Relaxed structures from a DFT study of Fe on B's site at the As core of the 30° Shockley partial in BAs (F-43m)

They can include metastable forms and reference structures, such as a clean host or a free molecule. Learned potentials proposed many of the starting structures, and made any amorphous part.

The defect in the dipole's cell (As288B287Fe, charge -1, net moment 2 μB), relaxed in r2SCAN:
576
Lattice="18.0959 -16.6167 0.8433 17.1672 16.6167 -0.6945 0 0 13.5337" pbc="T T T"
As 10.574 7.981 -0.265
B 24.258 8.638 -0.211
B 12.539 8.659 -0.165
As 14.525 5.176 -0.108
As 20.398 5.178 -0.09
B 16.482 5.864 -0.088
B 22.336 5.876 -0.136
As 16.463 7.936 -0.102
As 22.318 7.937 -0.146
B 18.418 8.623 -0.099
As 12.554 10.734 -0.146
As 18.423 10.693 -0.076
B 14.527 11.407 -0.084
B 20.374 11.378 -0.096
As 18.512 2.413 -0.015
B 14.584 3.102 -0.048
B 20.445 3.11 -0.043
As 20.398 13.447 -0.041
As 14.574 13.479 -0.018
B 16.547 14.17 0.006
As 16.665 -0.353 0.094
B 12.802 0.328 0.089
B 18.594 0.341 0.071
B 22.655 -2.403 0.225
As 10.908 -0.397 0.169
B 10.944 -2.477 0.262
As 24.708 -5.845 0.378
B 9.051 -5.3 0.403
As 9.052 -3.278 0.399
As 26.687 -3.013 0.422
As 7.09 -5.937 0.498
B 26.682 -5.125 0.471
B 5.169 -2.489 0.613
As 5.214 -0.396 0.741
B 28.708 -2.371 0.774
B 3.337 0.348 0.824
As 34.772 -0.354 0.968
B 32.856 0.354 1.016
As 3.533 2.433 1.005
B 5.536 3.103 1.044
As 5.603 5.189 1.135
As 28.853 -0.293 1.155
B 29.112 3.186 1.294
As 29.138 5.234 1.322
B 7.58 5.899 1.312
B 25.251 5.913 1.444
B 9.568 8.673 1.39
As 27.18 2.524 1.487
As 11.564 5.165 1.498
As 23.321 5.195 1.542
As 13.518 7.947 1.542
As 25.239 7.96 1.451
As 9.787 2.279 1.61
As 21.435 2.422 1.648
B 11.675 3.077 1.63
B 23.36 3.129 1.584
As 17.47 5.174 1.614
B 13.527 5.866 1.563
B 19.417 5.865 1.602
As 19.396 7.932 1.589
B 15.483 8.631 1.586
B 21.343 8.62 1.558
As 15.495 10.707 1.609
As 21.342 10.682 1.576
B 17.457 11.393 1.626
As 8.108 -0.551 1.742
B 21.533 0.351 1.731
As 15.583 2.411 1.673
B 17.524 3.103 1.666
As 17.497 13.467 1.687
B 19.454 14.16 1.677
B 17.745 -13.474 1.84
As 13.753 -0.365 1.814
As 19.601 -0.348 1.765
As 25.397 -0.291 1.754
B 15.682 0.339 1.779
As 15.789 -14.172 1.851
As 17.797 -11.402 1.903
B 19.76 -10.714 1.917
As 19.78 -8.638 1.946
B 15.866 -7.945 1.945
As 15.852 -5.878 1.936
B 17.798 -5.185 1.923
As 17.754 -3.114 1.876
B 13.842 -2.436 1.893
B 19.698 -2.42 1.872
B 9.958 0.26 1.88
B 13.914 -10.698 1.957
As 13.92 -8.637 1.976
B 21.744 -7.948 1.987
As 21.738 -5.869 1.973
B 11.948 -5.215 1.994
B 23.699 -5.166 2.036
As 11.917 -3.15 1.959
As 23.666 -3.088 1.966
B 25.62 -2.354 2.022
As 25.687 -8.634 2.148
B 10.023 -7.98 2.079
As 10.016 -5.931 2.087
B 8.072 -2.562 2.081
As 27.678 -5.847 2.209
B 6.12 -5.257 2.216
B 27.166 0.573 2.174
As 6.134 -3.206 2.251
B 29.666 -5.187 2.377
B 6.35 0.316 2.396
As 29.706 -3.108 2.451
B 31.71 -2.437 2.526
As 2.38 -0.362 2.498
B 0.462 0.35 2.548
As 31.902 -0.352 2.694
As 6.574 2.383 2.732
B 30.026 0.352 2.775
As 30.078 2.455 2.926
As 8.588 5.131 3.04
B 28.168 5.923 3.036
B 8.616 3.01 3.111
B 26.206 3.288 3.139
As 26.207 5.291 3.132
As 10.554 7.953 3.117
B 10.559 5.853 3.151
B 22.343 5.874 3.246
As 22.321 7.935 3.237
B 12.528 8.639 3.218
B 24.266 8.625 3.173
As 12.543 10.725 3.24
As 12.668 2.4 3.342
As 24.325 2.459 3.279
B 20.453 3.108 3.339
As 14.53 5.175 3.277
As 20.403 5.177 3.292
B 16.484 5.866 3.297
As 16.466 7.938 3.281
B 18.421 8.626 3.285
As 18.429 10.698 3.306
B 14.519 11.401 3.303
B 20.383 11.385 3.286
As 20.418 13.458 3.337
B 24.361 0.37 3.393
As 18.519 2.414 3.369
B 14.604 3.1 3.357
As 14.563 13.477 3.373
B 16.537 14.168 3.396
As 18.694 -14.176 3.522
B 20.665 -13.479 3.543
As 16.685 -0.352 3.475
As 22.476 -0.334 3.461
B 12.758 0.324 3.502
B 18.617 0.343 3.451
B 14.845 -13.464 3.572
As 14.88 -11.396 3.627
As 20.734 -11.405 3.609
B 16.83 -10.707 3.606
As 16.843 -8.636 3.631
B 18.797 -7.947 3.634
As 18.785 -5.875 3.624
B 14.871 -5.191 3.629
B 20.739 -5.183 3.645
As 14.83 -3.124 3.586
As 20.695 -3.112 3.59
B 16.765 -2.424 3.557
B 22.641 -2.403 3.612
As 10.836 -0.436 3.594
B 22.716 -10.726 3.662
As 11.004 -8.65 3.745
As 22.735 -8.638 3.695
B 12.945 -7.952 3.681
As 12.933 -5.893 3.675
B 10.942 -2.485 3.67
B 24.703 -7.93 3.8
As 24.709 -5.842 3.766
B 9.028 -5.239 3.793
As 9.018 -3.172 3.793
As 26.702 -3.027 3.8
As 7.09 -5.936 3.884
B 26.688 -5.13 3.853
B 5.207 -2.478 3.986
B 27.228 0.568 3.997
B 28.735 -2.388 4.136
As 5.347 -0.389 4.09
B 3.415 0.341 4.175
As 34.746 -0.355 4.377
As 28.985 -0.316 4.415
B 32.824 0.352 4.43
As 3.562 2.429 4.368
B 5.569 3.103 4.428
As 5.605 5.186 4.521
B 29.13 3.195 4.644
As 27.211 2.516 4.716
As 29.144 5.239 4.696
B 7.592 5.849 4.688
B 9.566 8.664 4.774
As 9.629 2.35 4.913
As 11.56 5.163 4.883
As 23.319 5.196 4.934
B 13.528 5.861 4.947
B 25.25 5.915 4.856
As 13.516 7.941 4.925
As 25.24 7.96 4.854
B 21.342 8.619 4.941
As 25.524 -0.277 5.013
As 21.432 2.423 5.041
B 11.606 3.078 4.965
B 23.355 3.131 4.976
As 17.474 5.175 4.997
B 19.419 5.865 4.984
As 19.396 7.932 4.971
B 15.482 8.627 4.968
As 15.496 10.702 4.99
As 21.339 10.679 4.96
B 17.459 11.391 5.007
B 21.514 0.352 5.14
As 15.598 2.412 5.06
B 17.534 3.104 5.053
As 17.502 13.465 5.065
B 19.462 14.161 5.053
As 15.779 -14.173 5.243
B 17.738 -13.473 5.23
As 13.776 -0.366 5.183
As 19.591 -0.348 5.168
B 15.698 0.339 5.152
As 17.795 -11.401 5.288
B 13.917 -10.695 5.336
B 19.759 -10.711 5.302
As 19.78 -8.635 5.33
B 15.867 -7.944 5.329
As 15.852 -5.877 5.321
B 17.797 -5.185 5.308
As 11.926 -3.162 5.343
As 17.753 -3.115 5.262
As 23.678 -3.074 5.346
B 13.848 -2.438 5.274
B 19.695 -2.42 5.259
B 9.808 0.292 5.263
As 13.922 -8.636 5.36
B 21.746 -7.946 5.371
As 21.741 -5.865 5.356
B 11.954 -5.222 5.378
B 23.705 -5.156 5.418
B 25.645 -2.341 5.386
As 25.696 -8.661 5.517
B 10.024 -7.982 5.452
As 10.019 -5.935 5.452
As 27.674 -5.851 5.594
B 6.114 -5.261 5.601
As 6.116 -3.211 5.648
B 8.045 -2.565 5.55
B 29.657 -5.185 5.766
As 29.692 -3.101 5.846
B 6.234 0.333 5.846
B 31.688 -2.433 5.917
As 8.037 -0.561 5.916
As 2.413 -0.362 5.855
B 0.495 0.349 5.91
As 31.802 -0.341 6.108
As 6.53 2.397 6.148
B 29.853 0.385 6.197
As 30.026 2.467 6.315
As 8.574 5.139 6.442
B 28.173 5.91 6.418
B 8.573 3.03 6.496
B 26.268 3.118 6.511
As 26.242 5.2 6.509
B 10.554 5.851 6.538
As 10.552 7.95 6.501
B 22.337 5.876 6.631
As 22.318 7.936 6.62
B 12.528 8.635 6.6
B 24.259 8.636 6.555
As 12.544 10.72 6.62
B 24.511 0.384 6.74
As 12.633 2.402 6.701
As 24.348 2.443 6.655
B 14.585 3.104 6.721
B 20.449 3.111 6.726
As 14.528 5.177 6.659
As 20.4 5.178 6.677
B 16.484 5.865 6.68
As 16.464 7.937 6.665
B 18.42 8.624 6.668
As 18.424 10.695 6.69
B 14.521 11.398 6.682
B 20.376 11.381 6.67
As 14.569 13.473 6.748
As 20.4 13.452 6.723
As 22.558 -0.333 6.822
B 18.598 0.342 6.84
As 18.518 2.413 6.755
B 16.543 14.166 6.771
As 18.709 -14.176 6.895
B 20.685 -13.481 6.914
B 16.761 -2.425 6.943
As 10.909 -0.39 6.934
As 16.669 -0.354 6.864
B 12.804 0.33 6.857
B 14.817 -13.47 6.957
As 14.87 -11.399 7.011
As 20.738 -11.406 6.988
B 16.824 -10.708 6.989
B 22.717 -10.729 7.05
As 16.841 -8.637 7.014
B 18.796 -7.945 7.017
As 18.786 -5.873 7.007
B 14.867 -5.193 7.014
B 20.742 -5.18 7.027
As 14.827 -3.124 6.972
As 20.702 -3.106 6.971
B 10.943 -2.477 7.032
B 22.654 -2.4 6.991
As 10.999 -8.651 7.129
As 22.735 -8.642 7.077
B 12.944 -7.958 7.066
As 12.929 -5.898 7.061
As 24.709 -5.85 7.144
B 24.708 -7.95 7.175
B 9.053 -5.304 7.171
B 26.682 -5.127 7.237
As 9.053 -3.284 7.169
As 26.687 -3.015 7.188
As 7.091 -5.939 7.264
B 5.175 -2.477 7.371
B 28.707 -2.372 7.541
As 5.224 -0.374 7.502
B 3.338 0.349 7.587
As 34.768 -0.356 7.731
B 32.853 0.353 7.78
As 3.537 2.434 7.762
B 5.548 3.108 7.835
As 28.852 -0.294 7.921
As 5.594 5.189 7.917
B 29.112 3.186 8.061
As 29.138 5.234 8.089
B 7.582 5.857 8.085
B 25.252 5.913 8.211
As 25.24 7.96 8.218
B 9.566 8.663 8.157
As 9.644 2.366 8.277
As 27.179 2.524 8.254
B 11.609 3.091 8.346
As 11.563 5.171 8.269
As 23.322 5.195 8.309
B 13.529 5.865 8.33
As 13.516 7.944 8.31
B 21.342 8.619 8.324
As 21.34 10.68 8.342
As 15.582 2.412 8.437
As 21.438 2.423 8.417
B 17.525 3.104 8.432
B 23.361 3.129 8.352
As 17.471 5.174 8.381
B 19.418 5.864 8.369
As 19.396 7.931 8.356
B 15.481 8.629 8.352
As 15.492 10.704 8.375
B 17.455 11.391 8.392
B 19.45 14.157 8.44
As 8.09 -0.565 8.519
As 19.603 -0.348 8.533
As 25.397 -0.291 8.52
B 15.681 0.34 8.545
B 21.534 0.352 8.499
As 17.494 13.465 8.451
As 15.783 -14.172 8.613
B 17.735 -13.473 8.598
As 17.755 -3.115 8.644
B 19.699 -2.42 8.64
As 13.751 -0.362 8.582
B 9.904 0.31 8.59
As 17.795 -11.401 8.667
B 13.914 -10.7 8.724
B 19.758 -10.711 8.682
As 13.921 -8.639 8.744
As 19.778 -8.636 8.711
B 15.866 -7.946 8.712
As 15.853 -5.879 8.703
As 21.737 -5.868 8.738
B 17.799 -5.185 8.69
As 11.917 -3.149 8.724
As 23.665 -3.086 8.73
B 13.841 -2.435 8.66
B 10.023 -7.98 8.846
B 21.743 -7.947 8.753
B 11.948 -5.216 8.761
B 23.698 -5.162 8.797
B 25.619 -2.353 8.788
As 25.692 -8.656 8.903
As 10.016 -5.932 8.855
B 8.068 -2.572 8.85
B 27.166 0.572 8.941
As 27.677 -5.852 8.974
B 6.118 -5.26 8.978
As 6.127 -3.21 9.013
B 29.664 -5.191 9.143
As 29.705 -3.111 9.217
B 6.335 0.31 9.175
B 31.708 -2.439 9.292
As 2.371 -0.365 9.258
B 0.456 0.349 9.308
As 31.902 -0.354 9.459
B 30.026 0.351 9.541
As 6.537 2.382 9.526
As 30.078 2.454 9.693
As 8.573 5.147 9.83
B 28.168 5.923 9.803
B 8.572 3.032 9.868
B 26.207 3.288 9.907
As 26.207 5.291 9.9
B 10.553 5.855 9.922
As 10.552 7.954 9.887
B 24.266 8.626 9.939
As 24.326 2.46 10.047
As 14.525 5.176 10.043
B 22.343 5.874 10.013
As 16.464 7.936 10.047
As 22.321 7.936 10.004
B 12.527 8.639 9.986
As 12.542 10.725 10.007
As 12.629 2.404 10.086
As 18.518 2.414 10.135
B 14.581 3.102 10.103
B 20.453 3.109 10.106
As 20.403 5.177 10.06
B 16.481 5.864 10.063
B 18.418 8.623 10.051
As 18.425 10.693 10.072
B 14.519 11.401 10.07
B 20.377 11.379 10.052
As 20.408 13.447 10.101
As 14.563 13.476 10.14
As 16.684 -0.352 10.241
As 22.477 -0.334 10.228
B 18.616 0.343 10.217
B 24.361 0.37 10.16
B 16.537 14.167 10.162
As 18.68 -14.175 10.273
B 14.845 -13.464 10.337
B 20.64 -13.477 10.289
B 16.765 -2.424 10.324
As 10.811 -0.401 10.335
B 12.742 0.332 10.26
As 14.88 -11.397 10.394
As 20.726 -11.403 10.373
B 16.829 -10.707 10.372
B 22.707 -10.721 10.44
As 16.843 -8.637 10.398
B 12.946 -7.952 10.448
B 18.797 -7.946 10.401
As 12.933 -5.892 10.441
As 18.785 -5.875 10.391
B 14.871 -5.191 10.395
B 20.739 -5.183 10.411
As 14.83 -3.123 10.352
As 20.695 -3.112 10.357
B 10.929 -2.467 10.414
B 22.641 -2.403 10.378
As 11.004 -8.65 10.513
As 22.731 -8.635 10.46
As 24.708 -5.839 10.52
B 24.7 -7.927 10.551
As 7.088 -5.934 10.65
B 9.027 -5.237 10.56
B 26.688 -5.13 10.616
As 9.013 -3.17 10.563
As 26.702 -3.026 10.564
B 5.192 -2.499 10.744
As 5.313 -0.426 10.847
B 27.229 0.568 10.765
B 28.735 -2.388 10.902
B 3.396 0.336 10.932
As 34.745 -0.355 11.143
As 3.508 2.43 11.105
As 28.986 -0.316 11.182
B 32.825 0.352 11.195
B 5.47 3.098 11.173
As 5.596 5.187 11.293
B 29.132 3.195 11.412
As 27.213 2.516 11.484
As 29.145 5.239 11.463
B 7.578 5.911 11.454
B 9.566 8.675 11.541
As 9.646 2.342 11.634
B 25.25 5.916 11.623
As 25.239 7.962 11.621
B 11.604 3.085 11.73
B 23.354 3.131 11.743
As 11.555 5.173 11.658
As 23.319 5.196 11.701
B 13.524 5.864 11.713
As 13.517 7.946 11.694
As 19.394 7.93 11.738
B 15.483 8.628 11.734
B 21.34 8.618 11.708
As 21.337 10.678 11.727
As 25.525 -0.277 11.78
As 15.583 2.412 11.817
As 21.431 2.423 11.808
B 17.525 3.104 11.813
As 17.471 5.174 11.763
B 19.417 5.864 11.75
As 15.496 10.704 11.758
B 17.459 11.391 11.774
As 17.502 13.465 11.832
B 19.462 14.158 11.82
As 13.767 -0.362 11.945
As 19.59 -0.349 11.935
B 15.69 0.34 11.914
B 21.514 0.351 11.907
As 15.78 -14.173 12.009
B 17.739 -13.474 11.994
As 17.752 -3.115 12.029
B 13.844 -2.434 12.036
B 19.695 -2.42 12.026
B 9.8 0.294 12.028
As 17.794 -11.402 12.054
B 13.918 -10.695 12.103
B 19.757 -10.711 12.069
As 13.922 -8.635 12.127
As 19.779 -8.635 12.097
B 15.867 -7.944 12.096
B 21.744 -7.944 12.138
As 15.852 -5.877 12.087
As 21.741 -5.864 12.122
B 11.95 -5.215 12.138
B 17.797 -5.185 12.075
As 11.92 -3.149 12.098
As 23.679 -3.076 12.11
B 10.023 -7.981 12.219
As 10.017 -5.933 12.218
B 23.706 -5.159 12.181
B 25.645 -2.341 12.152
As 25.683 -8.629 12.268
B 8.04 -2.552 12.319
As 27.675 -5.844 12.359
B 6.112 -5.261 12.368
As 6.112 -3.212 12.414
B 29.659 -5.18 12.533
As 29.693 -3.097 12.612
As 2.409 -0.363 12.624
B 6.158 0.282 12.59
B 31.691 -2.43 12.684
As 8.014 -0.54 12.685
B 0.493 0.349 12.678
As 6.373 2.322 12.819
As 31.805 -0.34 12.875
B 29.855 0.386 12.964
As 30.03 2.467 13.083
As 8.581 5.262 13.18
B 28.174 5.911 13.184
B 26.268 3.118 13.278
As 26.242 5.201 13.276
B 10.559 5.906 13.302
As 24.348 2.442 13.422
Fe 8.484 2.987 13.387
B 24.512 0.383 13.507
As 12.637 2.401 13.474
As 22.558 -0.335 13.589
As 18.706 -14.176 13.665
B 14.822 -13.47 13.726
B 20.678 -13.483 13.682
As 14.823 -3.122 13.736
As 20.702 -3.107 13.738
B 16.759 -2.424 13.708
As 14.871 -11.399 13.779
As 20.736 -11.407 13.756
B 16.825 -10.709 13.757
B 22.711 -10.724 13.816
As 16.842 -8.637 13.782
As 22.734 -8.638 13.844
B 12.942 -7.955 13.831
B 18.797 -7.946 13.785
As 12.927 -5.892 13.825
As 18.787 -5.873 13.774
B 14.866 -5.191 13.779
B 20.743 -5.18 13.794
As 10.998 -8.65 13.896
B 24.705 -7.939 13.942
